Computed values

We ran r2SCAN+rVV10 on the reaction Ru(EtCp)* + H2 → RuH(EtCp)* + H* (with that H on an atom that held the fragment) on amorphous Ta2O5 with 4.7 OH per nm², carrying the product of O-H* + Ru(EtCp)(NC4H4) → O-Ru(EtCp)* + pyrrole (1.27 nm² cell) (remark: one patch of a glass that a learned potential made; the slab has a lower form) and found that its d_H-O (new bond, product state) is 1.01 Å and its d_Ru-H (new bond, product state) is 1.58 Å.

When the reaction C5H5N* + H2O → C5H5NO + 2 H* at a full inhibitor layer of pyridine (bound by pyridine → C5H4N* + H*; 2.0 per nm²) on amorphous MoO3 with 4.1 OH per nm² (a model of molybdenum's native oxide) (1.46 nm² cell) is calculated with r2SCAN+rVV10 (remark: one patch of a glass that a learned potential made), the length of the new H-O bond in the product (shortest of 3) is 0.97 Å and the length of the new H-O bond in the product (longest of 3) is 0.98 Å.

When the reaction Mo(PhEt)2 → C16H19Mo* + H* (by C-H scission; Mo(PhEt)2 = bis(ethylbenzene)molybdenum) on wurtzite CoO(0001) with 5.7 bridging OH per nm² (a model of native cobalt oxide) (lateral cell area: 1.40 nm²) is calculated with r2SCAN+rVV10, the d_H-O (new bond, product state) is 0.99 Å and the d_C-Co (new bond, product state) is 2.04 Å.

We ran r2SCAN+rVV10 on the reaction Mo(C6H6)* + H2 → MoH(C6H6)* + H* (with that H on an atom that held the fragment) on amorphous TiO2 with 4.1 OH per nm², carrying the product of Mo(C6H6)2 → Mo(C6H6)* + C6H6 (1.46 nm² cell) (remark: one patch of a glass that a learned potential made; the precursor's own reaction is doubtful; the reference surface relaxed to a lower form) and found that its d_H-O (new bond, product state) is 0.96 Å and its d_Mo-H (new bond, product state) is 1.72 Å.